Computed values

AlBP2 (Pmn2_1), +2.25% uniaxial strain parallel to [100]
functional: r²SCAN
remark: without LO-TO splitting
ω_max(Γ): 683 cm-1